Q: What does HSE12 give for As1 In3 Sb2 (F222, #22)?
A: The density of states within about 0.4 eV of the Fermi energy is 0.339 states/eV per atom.

Q: What does DFT-PBEsol give for Au2 Ga1 Mg1 (P63/mmc, #194)?
A: The density of states within about 0.4 eV of the Fermi energy is 0.226 states/eV per atom.

Q: What does DFT-PBEsol give for Cd1 Mg1 Mo6 (P-4m2, #115) (SL with (m, n) = (2, 2)) (remark: doubtful: the average over energy may be far from the value at the Fermi level itself, and can even change the other way)?
A: The density of states within about 0.4 eV of the Fermi energy is 0.763 states/eV per atom.

Task: estimate the MS-PBEl result for In2 Te1 (C2/m, #12).
Answer: density of states within about 0.4 eV of the Fermi energy 0.408 states/eV per atom